Calculated properties

AM05 predicts that Hg substituting for Au (next to 1 Au, 1 In and 6 Sn) in Au2InSn3 [P-6m2] (1 in 12) has an average DOS within approximately ±0.4 eV of the Fermi level of 0.441 states/eV per atom.
DFT (r2SCAN) gives Ir3Rh3Co10 [C2] an average DOS within approximately ±0.4 eV of the Fermi level of 0.892 states/eV per atom, a spin polarization around the Fermi energy of -46.77 %, a highest spin magnetic moment among all atomic sites of 2.162 Bohr magnetons and a Rh3Co5–Ir3Co5 mixing energy (I-4m2 endmembers as reference) of -1.666 meV atom⁻¹.
DFT (r2SCAN) predicts that CaLa9Y2 [P4/mmm] has an average DOS within approximately ±0.4 eV of the Fermi level of 1.472 states/eV per atom.
MS1 predicts that intermetallic Ti7Cu3Al4 [P4mm, no. 99] has an average DOS within approximately ±0.4 eV of the Fermi level of 0.882 states/eV per atom.
r2SCAN+rVV10 gives a neutral Nb vacancy in ScNbSi [I4/mmm] (30-atom cell) an average DOS within approximately ±0.4 eV of the Fermi level of 0.812 states/eV per atom.
r2SCAN+rVV10 predicts that HfTaS2Te2 [P3m1, no. 156] has an average DOS within approximately ±0.4 eV of the Fermi level of 0.426 states/eV per atom.
DFT (PBEsol) predicts that ZrTiZnGa [F222] has an average DOS within approximately ±0.4 eV of the Fermi level of 0.764 states/eV per atom.
DFT (PBEsol) gives a Cd atom occupying an Al lattice site in intermetallic Pd2CuAl4 [P4/mmm, no. 123] (substituted fraction x = 1/16) an average DOS within approximately ±0.4 eV of the Fermi level of 0.309 states/eV per atom.
optB88-vdW gives Tl substituting for In (3-fold site) in In2S [R-3m] (1 in 16) an average DOS within approximately ±0.4 eV of the Fermi level of 0.333 states/eV per atom.
DFT (r2SCAN) gives FeCo23Ni6Cu6 [P31m] an average DOS within approximately ±0.4 eV of the Fermi level of 0.744 states/eV per atom, a spin polarization around the Fermi energy of -63.48 % and a highest spin magnetic moment among all atomic sites of 2.837 Bohr magnetons.
r2SCAN+D3(BJ)-ATM+SOC predicts that intermetallic Ta3NbZn12 [P-6m2, no. 187] has an average DOS within approximately ±0.4 eV of the Fermi level of 0.501 states/eV per atom.
DFT-LDA gives a Ta atom occupying a Ti lattice site in intermetallic TiNiAl5 [R3m, no. 160] (substituted fraction x = 1/4) an average DOS within approximately ±0.4 eV of the Fermi level of 0.518 states/eV per atom.
hybrid DFT (HSE06) gives a Se atom occupying an I lattice site in lanthanum tin iodide La5Sn3I [P63/mcm, no. 193] (substituted fraction x = 1/4) an average DOS within approximately ±0.4 eV of the Fermi level of 0.655 states/eV per atom.
rVV10 gives Ni substituting for Cu (site 2 of 2) in Y2Cu2Te [P-6m2] (1 in 12) an average DOS within approximately ±0.4 eV of the Fermi level of 0.634 states/eV per atom.
TM gives the neutral La vacancy in lanthanum rhodium antimonide LaRhSb2 [C2/m, no. 12] (supercell size: 32 atoms) an average DOS within approximately ±0.4 eV of the Fermi level of 0.687 states/eV per atom.
N12 predicts that the yttrium iridium telluride Y7Ir2Te2 [Imm2, no. 44] has an average DOS within approximately ±0.4 eV of the Fermi level of 0.839 states/eV per atom.